compound & space group & system & method & remark & result \\
\hline
Ca₃PdIn₃Ge₂ & P31m, trigonal & - & r²SCAN & - & a 7.362 Å; length of lattice vector c 4.408 Å \\
Cd₄Al₃GaAs₄S₄ & R3m, rhombohedral & - & r2SCAN+rVV10 & doubtful: it includes the strain energy of another functional's geometry & enthalpy of mixing ΔH_mix from the R3m end members CdGaAsS and CdAlAsS 0.658 meV per atom \\
Cu₂GeO₃ & Cc, monoclinic & (010) slab, film thickness 5.3 Å & r²SCAN & - & valence band maximum below the vacuum level 6.26 eV \\
La2FeZnC & P4/mmm & - & AM05 & - & density of states N(E) averaged over approximately EF ± 0.4 eV 0.754 states/eV per atom \\
Zr₂PbC MAX phase & - & - & r²SCAN & - & ΔHf -0.83 eV per atom \\
LaUAs₂ & P4/mmm, tetragonal & - & r2SCAN+SOC & doubtful: the cells may be in different spin or electronic states, so their differences needn't come from the stated change & magnetization M 0.57 μB per atom \\
Rb₂RhF₆ & P-3m1, trigonal & (11-20) slab, film thickness 5.9 Å & HSE06 & - & magnetization M 0.11 μB per atom \\
NiAu₂Zn & P4/mmm, tetragonal & neutral N at an interstitial site, relative to the pure elements, supercell of 32 atoms & GGA-PBEsol & - & E_f 1.99 eV \\
La2AgBi & P4/mmm & Cu substituting for Ag, 1 in 8 & r2SCAN+SOC & - & energy of substitution 0.55 eV \\
LaSc₃Lu₄S₁₂ & Pm, monoclinic & - & HSE06 & - & calculated band gap 2.75 eV \\
In4GaP4As & Imm2 & (100) surface, 4.1 Å film & HSE06 & - & calculated minimum direct energy gap 1.960 eV \\
In₂B₂As₃Sb & Cm, monoclinic & (010) slab, film thickness 9.3 Å & HSE06 & - & electron affinity χ 4.12 eV \\
Mn2FeB2 & P4/mbm & (101) surface, 7.7 Å film & GGA-PBEsol & - & calculated band gap 0.00 eV \\
Mn₂Ge & I4/mmm, tetragonal & (001) slab, film thickness 6.1 Å & v2-sregTM & - & magnetization M 1.10 μB per atom \\
TiV3C2P2 & P3m1 & - & GGA-PBEsol & - & lowest Γ-point phonon frequency excluding acoustic modes (imaginary reported as negative) 169.6 cm^-1 \\
KSnH & P21/m & (010) surface, 11.4 Å film & HLE16 & - & electron affinity χ 2.87 eV \\
Y₆BiSe₅ & C2/m, monoclinic & - & r²SCAN & - & a 7.164 Å; b 12.44 Å; length of lattice vector c 7.195 Å; density 6.253 g cm⁻³; mean NN distance 2.874 Å; lattice parameter β (conventional cell) 109.6 deg \\
Ba₂MgN₆Ge₆O₆ & R-3, rhombohedral & - & GGA-PBEsol & - & V/N 14.7 A^3/atom \\
NbW₄Mo & C2/m, monoclinic & (100) slab, film thickness 11.7 Å & HSE06 & - & calculated band gap 0.00 eV \\
AgCu₅ & P4/mmm, tetragonal & neutral Cu-on-Ag antisite defect, 54-atom cell, Ag-rich growth conditions & r2SCAN+D4 & - & E_f -0.27 eV \\
TiMo₂S₃Se₃ & Cm, monoclinic & - & HSE06+D3 & - & a 12.71 Å; b 3.250 Å; length of lattice vector c 9.933 Å; density 5.484 g cm⁻³; mean NN distance 2.413 Å; lattice parameter β (conventional cell) 122.3 deg \\
In₇GaAs₈ & Cmm2, orthorhombic & neutral Ga-on-As antisite defect (site 1 of 4), 32 atoms per supercell & HSE06 & - & calculated E_LUMO − E_HOMO 0.000 eV \\
MgLa₂ & Cmcm, orthorhombic & - & v2-sregTM & - & density of states N(E) averaged over approximately EF ± 0.2 eV 1.234 states/eV per atom \\
Ba₂IrZn₆ & P-3m1, trigonal & - & PET-OMat-S (machine-learned potential) & doubtful: it relaxed to a cell whose proportions differ from the given one's by over 8% & ΔHf -0.18 eV per atom \\
RhCu₃ & I4/mmm, tetragonal & Ag dopant on a Cu site (site 1 of 2), substitution level 1/24 & r2SCAN+rVV10 & - & density of states N(E) averaged over approximately EF ± 0.4 eV 0.804 states/eV per atom \\
SrScAgTe₃ & P2₁/m, monoclinic & - & HISS+SOC & - & calculated band gap 1.12 eV \\
NbSn₅ & Pmma, orthorhombic & - & r²SCAN & - & a 9.883 Å; b 4.091 Å; length of lattice vector c 7.378 Å \\
NbPt₃ & P2₁/m, monoclinic & Cd dopant on a Nb site (site 2 of 2), substitution level 1/8 & GGA-PBEsol & - & energy of substitution 1.99 eV \\
KNaPb2Br6 & R3 & Sb substituting for Pb (site 1 of 2), 1 in 6 & r2SCAN+rVV10 & - & total magnetic moment per cell 1 Bohr magnetons; largest atomic spin magnetic moment 0.460 Bohr magnetons \\
L12 Fe3Ni & Pm-3m & (111) surface, 6.0 Å film & WC & - & magnetization M 2.09 μB per atom \\
Sr₂PdIn₂Sn₄ & I4/mmm, tetragonal & (101) slab, film thickness 22.7 Å & SG4 & - & E_vac − EF 3.66 eV \\
Rb₆Zr₃S₂F₁₆ & P1, triclinic & near configuration & r²SCAN & doubtful: it includes the strain energy of another functional's geometry & pairwise interaction energy ΔE_int (positive = repulsive) -2.808 eV \\